| crystal | symmetry | case | method | remark | result |
|---|---|---|---|---|---|
| V3Fe2 | P4/mmm | - | r2SCAN+rVV10 | doubtful | magnetization M 0.3 μB per atom |
| monoclinic InVO4 | No. 12 | substitutional Hf impurity at the vanadium site (site 1 of 2), substituted fraction x = 1/4 | DFT-PBEsol | doubtful: it relaxed to a cell whose proportions differ from the given one's by over 8% | substitutional energy 0.2 eV |
| Y4RuCu2Zn | R-3m | - | DFT-HSE06 | doubtful: it includes the strain energy of another functional's geometry | formation enthalpy -0.4 eV/atom |
| TaWCr4 | No. 216 | neutral vacant Ta site, 24-atom simulation cell | WC | - | density of states within about 0.4 eV of the Fermi energy 0.966 states/eV per atom |
| Rb2LaOsO6 | No. 225 | (110) slab, 12.1-Å-thick slab | DFT-HSE06 | - | density of states within about 0.2 eV of the Fermi energy 0.377 states/eV per atom |
| TaCu5 | No. 123 | (101) slab, 10.5-Å-thick slab | DFT-r2SCAN | - | calculated band gap Eg 0.0 eV |
| CuGa2AsSe2 | No. 119 | substitutional Bi impurity at the Se site, substituted fraction x = 1/10 | LC-ωPBE | doubtful: a hybrid seldom loses a moment, so this one has probably kept a false state from its start | calculated widest gap in the density of states around EF 1.450 eV; calculated energy separation between the highest filled and lowest empty states 0.000 eV; net spin magnetisation per cell 0.000 μB; maximum site-projected spin moment 0.000 μB |
| RbGdO2 | No. 166 | substitutional S impurity at the O site, substituted fraction x = 1/14 | DFT-r2SCAN | - | net spin magnetisation per cell 49 μB; maximum site-projected spin moment 6.924 μB |
| Ru2GeSn | No. 123 | (110) slab, 8.7-Å-thick slab | rVV10 | - | work function Φ 4.8 eV |
| TiNb2Ru3 | No. 164 | (10-10) slab, 3.8-Å-thick slab | HISS | doubtful: it includes the strain energy of another functional's geometry | surface energy γ 2.9 J/m^2 |
| Y3ZnGa2 | No. 164 | (10-10) slab, 4.3-Å-thick slab | DFT-r2SCAN | - | average nearest-neighbor distance 2.954 Å; geometric slab thickness excluding atomic radii 2.984 Å; minimum distance between any two atoms 2.907 Å |
| ZnBi2F12 | P-1 | sheet, 2 layers | HISS+SOC | - | valence band maximum below the vacuum level 13.0 eV |